{"compound": "reaction of adsorbed N2H4 with adsorbed F to give adsorbed NH2NH and adsorbed HF on Ru(0001) pre-covered with 11.8 F atoms per nm²", "system": "1.02 nm² surface supercell", "method": "rev-vdW-DF2", "N-H distance in the transition state (breaking bond) [Å]": 2.04, "H-F distance in the transition state (forming bond) [Å]": 0.98, "magnitude of the transition state's imaginary frequency (rigid slab) [cm-1]": 574, "net Bader charge on the adsorbate in the transition state [e]": 0.12, "zero-point correction to the forward barrier [eV]": -0.10}
{"compound": "CH3C(CH3)NH(ads) → CH3C(CH3)N(ads) + H(ads) on Al-terminated NiAl(100)", "method": "rev-vdW-DF2", "N-H distance in the transition state (breaking bond) [Å]": 1.32, "magnitude of the transition state's imaginary frequency (rigid slab) [cm-1]": 1161, "net Bader charge on the adsorbate in the transition state [e]": -1.14, "zero-point correction to the forward barrier [eV]": -0.23}
{"compound": "elementary step NH3(ads) + I(ads) → NH2(ads) + HI(ads) on ScSi(010) (Sc/Si termination, axes c < a < b)", "method": "rev-vdW-DF2", "remark": "a lower path, on which other bonds change too, may exist", "N-H distance in the transition state (breaking bond) [Å]": 3.31, "H-I distance in the transition state (forming bond) [Å]": 1.68, "magnitude of the transition state's imaginary frequency (rigid slab) [cm-1]": 62, "net Bader charge on the adsorbate in the transition state [e]": -0.79, "zero-point correction to the forward barrier [eV]": -0.23}
{"compound": "conversion of surface-bound N2H4 to surface-bound NH2NH and one H adatom on Ir(111) with acac preadsorbed at an areal density of 1.9 nm⁻²", "system": "1.61 nm² cell, acac: acetylacetonate", "method": "rev-vdW-DF2", "N-H distance in the transition state (breaking bond) [Å]": 1.45, "magnitude of the transition state's imaginary frequency (rigid slab) [cm-1]": 1097, "net Bader charge on the adsorbate in the transition state [e]": 0.05, "zero-point correction to the forward barrier [eV]": -0.20}
{"compound": "bond-breaking step that turns adsorbed Hf(NH3)I2 into adsorbed Hf(NH2)I2 plus hydrogen adatom on Hf/N-terminated HfN(100)", "method": "rev-vdW-DF2", "remark": "the barrier may be too low, as DFT didn't follow the whole path", "N-H distance in the transition state (breaking bond) [Å]": 1.37, "magnitude of the transition state's imaginary frequency (rigid slab) [cm-1]": 1284, "net Bader charge on the adsorbate in the transition state [e]": -0.38, "zero-point correction to the forward barrier [eV]": -0.19}
{"compound": "dissociation of adsorbed NH3 into adsorbed NH2 and H on Rh(211) with 1.7 preadsorbed Cp ligands per nm²", "system": "1.78 nm² surface supercell", "method": "rev-vdW-DF2", "remark": "the search may have missed a lower arrangement of the layer", "N-H distance in the transition state (breaking bond) [Å]": 1.41, "magnitude of the transition state's imaginary frequency (rigid slab) [cm-1]": 1108, "net Bader charge on the adsorbate in the transition state [e]": -0.07, "zero-point correction to the forward barrier [eV]": -0.16}